According to PBEsol on HSE06 geometries, the vacancy–carbon complex (VB–CN) in boron nitride (BN) (space group F4̄3m) (charge 0, spin 1, about C3v symmetry, nucleus: N with 3 B at 1.53 Å, with the most spin, mean of 3 alike) has a ¹⁴N isotropic hyperfine coupling constant of 17.8 MHz, a nitrogen-14 anisotropic hyperfine parameter (A∥ − a)/2 of 12.3 MHz, a ¹⁴N quadrupole coupling constant e²qQ/h of 1.48 MHz and an atomic spin population (Voronoi partitioning) of 0.473 electrons.
At the DD-PBE0 on HSE06 geometries level, the nitrogen–boron complex (NO–BSi) in disilicon dinitride oxide (Si₂N₂O) (space group Cmc2₁) (charge 0, spin 1, about C1 symmetry, nucleus: N with 3 Si at 1.71 to 1.73 Å, 2.79 Å from the atom with the most spin) shows a ¹⁴N isotropic hyperfine coupling constant of 2.67 MHz, a nitrogen-14 anisotropic hyperfine parameter (A∥ − a)/2 of 1.11 MHz, a ¹⁴N quadrupole coupling constant e²qQ/h of -2.22 MHz and an atomic spin population (Voronoi partitioning) of 0.036 electrons.
At the DD-PBE0 on HSE06 geometries level, silicon-site technetium (TcSi) in beta-silicon nitride (charge +2, spin 1/2, about Cs symmetry, nucleus: N with 2 Si at 1.78 to 1.81 Å and 1 Tc at 1.82 Å, 1.82 Å from the atom with the most spin, mean of 2 alike) shows a ¹⁴N isotropic hyperfine coupling constant of -4.06 MHz, a nitrogen-14 anisotropic hyperfine parameter (A∥ − a)/2 of 1.98 MHz, a ¹⁴N quadrupole coupling constant e²qQ/h of 0.85 MHz and an atomic spin population (Voronoi partitioning) of 0.005 electrons.
According to DD-PBE0 on HSE06 geometries, the titanium–carbon complex (TiAl–CN) in 2H-aluminum nitride (charge -1, spin 1/2, about Cs symmetry, nucleus: N with 3 Al at 1.85 to 1.86 Å and 1 Ti at 2.10 Å, 2.1 Å from the atom with the most spin) has a ¹⁴N isotropic hyperfine coupling constant of -3.26 MHz, a nitrogen-14 anisotropic hyperfine parameter (A∥ − a)/2 of 1.43 MHz, a ¹⁴N quadrupole coupling constant e²qQ/h of 0.37 MHz and an atomic spin population (Voronoi partitioning) of 0.037 electrons.
According to HSE, the hydrogen–calcium complex (Hᵢ–Ca_Ga) in alpha-gallium(III) nitride (charge +1, spin 1/2, about C1 symmetry, nucleus: N with 4 Ga at 1.92 to 1.96 Å, 2.92 Å from the atom with the most spin) has a ¹⁴N isotropic hyperfine coupling constant of 3.51 MHz, a nitrogen-14 anisotropic hyperfine parameter (A∥ − a)/2 of 3.73 MHz, a ¹⁴N quadrupole coupling constant e²qQ/h of 0.36 MHz, a ηQ of 0.35, an atomic spin population (Voronoi partitioning) of 0.066 electrons and a net s-electron spin within the atom's projector augmented-wave sphere of 0.002 electrons.
According to HSE, N on O's site next to Sn on Hf's site in monoclinic HfO2 (space group P21/c) (charge 0, spin 1/2, on the O site with 3 Hf at a mean 2.08 Å, about C1 symmetry, nucleus: N with 1 Sn at 2.06 Å and 2 Hf at 2.16 to 2.19 Å, part of the defect and with the most spin) (remark: this charge is never the stable one) has a ¹⁴N isotropic hyperfine coupling constant of 22.2 MHz, a nitrogen-14 anisotropic hyperfine parameter (A∥ − a)/2 of 38.5 MHz, a ¹⁴N quadrupole coupling constant e²qQ/h of 5.64 MHz, a ηQ of 0.66, an atomic spin population (Voronoi partitioning) of 0.887 electrons and a net s-electron spin within the atom's projector augmented-wave sphere of 0.019 electrons.
At the HSE level, N on O's site next to a vacancy of O in cubic Y2O3 (space group Ia-3) (charge +2, spin 1/2, about C1 symmetry, nucleus: N with 4 Y at 2.21 to 2.89 Å, part of the defect and with the most spin) shows a ¹⁴N isotropic hyperfine coupling constant of 14.7 MHz, a nitrogen-14 anisotropic hyperfine parameter (A∥ − a)/2 of 36.0 MHz, a ¹⁴N quadrupole coupling constant e²qQ/h of 6.23 MHz, a ηQ of 0.09, an atomic spin population (Voronoi partitioning) of 0.873 electrons and a net s-electron spin within the atom's projector augmented-wave sphere of 0.016 electrons.
At the PBEsol on HSE06 geometries level, the silicon–nitrogen complex (SiLa–NO) in hexagonal lanthana (charge -1, spin 1/2, on the O site with 4 La at a mean 2.39 Å, about C1 symmetry, nucleus: N with 1 Si at 1.70 Å and 3 La at 2.50 to 2.58 Å, part of the defect, 4.24 Å from the atom with the most spin) (remark: this charge is never the stable one; the cell is far too small for this state) shows a ¹⁴N isotropic hyperfine coupling constant of 0.49 MHz, a nitrogen-14 anisotropic hyperfine parameter (A∥ − a)/2 of 0.05 MHz, a ¹⁴N quadrupole coupling constant e²qQ/h of 0.72 MHz and an atomic spin population (Voronoi partitioning) of 0.001 electrons.
At the HSE level, N on O's site next to N on O's site in alpha-quartz GeO2 (space group P3121) (charge +1, spin 1/2, about C1 symmetry, nucleus: N with 1 N at 1.35 Å and 2 Ge at 1.95 to 1.96 Å, part of the defect and with the most spin) shows a ¹⁴N isotropic hyperfine coupling constant of 29.5 MHz, a nitrogen-14 anisotropic hyperfine parameter (A∥ − a)/2 of 26.2 MHz, a ¹⁴N quadrupole coupling constant e²qQ/h of 3.34 MHz, a ηQ of 0.47, an atomic spin population (Voronoi partitioning) of 0.486 electrons and a net s-electron spin within the atom's projector augmented-wave sphere of 0.016 electrons.